Simulation summary

Al2O3 on Al0.25Ga0.75N(0001), Al atom (bonded to 3 N at 1.87 to 1.93 Å; 1.9 Å from the defect's centre; 3.5 Å into the Al0.25Ga0.75N from the interface at the Ga face (0001) of Al0.25Ga0.75N) at an N vacancy (charge 0; spin moment 1 μB; 4.0 Å into the Al0.25Ga0.75N from the interface at the Ga face (0001) of Al0.25Ga0.75N) in a stack
functional: PBEsol ΔSCF on HSE06 geometries
remark: atoms' shifts narrowly missed their lab check; one small model of the interface; the glass has partly ordered; the frozen core made Al's shifts 12% off in test molecules
Al 2p ΔBE (initial-state part, ref. mean BE inside Al$_{0.25}$Ga$_{0.75}$N without the defect): 0.71 eV